First-principles data

a-InGaZnO (In:Ga:Zn = 4:2:3), O atom (bonded to 2 In and 1 Ga; 3.48 Å from the defect) at interstitial H (charge -1; as a hydroxyl; nearest metals In at 2.6 Å, In at 2.8 Å, Zn at 2.8 Å, In at 2.9 Å and Zn at 3.0 Å) | HSE06 on r²SCAN geometries (remark: such values missed their lab check; a learned potential made the glass; it may ionize in a larger cell; metals trap two of the electrons, and in HSE06 such forms are almost never as stable as charge +1) | C_Q (e²qQ/h) of ¹⁷O 5.03 MHz
amorphous In-Ga-Zn oxide (In:Ga:Zn = 5:1:6), O atom (bonded to 2 In and 1 Zn; 2.63 Å from the defect) at interstitial H (charge +1; as a hydroxyl; nearest metals In at 2.6 Å, In at 2.6 Å, In at 2.7 Å, In at 2.8 Å and Zn at 3.5 Å) | LAK on r²SCAN geometries (remark: such values missed their lab check; a learned potential made the glass; includes a lasting rearrangement of the glass; the sign means little, as η is near 1) | C_Q (e²qQ/h) of ¹⁷O -4.82 MHz
InGaZnO4 in a low-density amorphous state at 4.75 g/cm³, O atom (bonded to 2 In and 1 Ga; 2.80 Å from the defect) at an O vacancy (charge 0; the missing O was bonded to 2 In and 1 Zn; nearest metals Zn at 1.6 Å, In at 1.9 Å, In at 2.5 Å, Ga at 3.0 Å and Ga at 3.5 Å) | LAK on r²SCAN geometries (remark: such values missed their lab check; a learned potential made the glass) | C_Q (e²qQ/h) of ¹⁷O 5.36 MHz
amorphous In-Ga mixed oxide with a molar In-to-Ga ratio of 2:1, O atom (bonded to 3 In; 3.70 Å from the defect) at interstitial H (charge +1; as a hydroxyl; nearest metals Ga at 2.4 Å, In at 2.4 Å, Ga at 2.6 Å, Ga at 2.6 Å and In at 2.8 Å) | HSE06 on r²SCAN geometries (remark: such values missed their lab check; a learned potential made the glass; includes a lasting rearrangement of the glass) | C_Q (e²qQ/h) of ¹⁷O 4.68 MHz
amorphous In-Zn mixed oxide with a molar In-to-Zn ratio of 1:1, O atom (bonded to 1 In and 3 Zn; 3.67 Å from the defect) at interstitial H (charge -1; as a hydroxyl; nearest metals In at 2.3 Å, In at 2.7 Å, Zn at 2.8 Å, In at 2.8 Å and Zn at 3.0 Å) | LAK on r²SCAN geometries (remark: such values missed their lab check; a learned potential made the glass; it may ionize in a larger cell; metals trap two of the electrons, and in HSE06 such forms are almost never as stable as charge +1; includes a lasting rearrangement of the glass) | C_Q (e²qQ/h) of ¹⁷O -1.71 MHz
amorphous Ga2O3, O atom (bonded to 3 Ga; 3.74 Å from the defect) at an O vacancy holding one H (charge -1; as H on metal; the missing O was bonded to 3 Ga; nearest metals Ga at 1.6 Å, Ga at 1.9 Å, Ga at 2.4 Å, Ga at 3.2 Å and Ga at 3.5 Å) | HSE06 on r²SCAN geometries (remark: such values missed their lab check; a learned potential made the glass; metals trap two of the electrons, and in HSE06 such forms are almost never as stable as charge +1; the sign means little, as η is near 1) | C_Q (e²qQ/h) of ¹⁷O -5.08 MHz
a-InGaZnO (In:Ga:Zn = 4:1:1), O atom (bonded to 2 In, 1 Ga and 1 Zn; 2.58 Å from the defect) at interstitial H (charge -1; as H on metal; nearest metals In at 1.8 Å, In at 2.5 Å, In at 2.9 Å, Zn at 3.3 Å and Zn at 3.5 Å) | HSE06 on r²SCAN geometries (remark: such values missed their lab check; a learned potential made the glass; usually not the lowest form at this charge; includes a lasting rearrangement of the glass) | C_Q (e²qQ/h) of ¹⁷O -2.49 MHz
a-InGaZnO (In:Ga:Zn = 1:3:2), O atom (bonded to 1 Ga and 2 Zn; 3.77 Å from the defect) at an O vacancy holding two H (charge +2; as one H on metal and a hydroxyl; the missing O was bonded to 2 Ga and 1 Zn; nearest metals Ga at 1.9 Å, Ga at 2.0 Å, Zn at 2.9 Å, Ga at 3.3 Å and Ga at 3.3 Å) | HSE06 on r²SCAN geometries (remark: such values missed their lab check; a learned potential made the glass) | C_Q (e²qQ/h) of ¹⁷O 5.36 MHz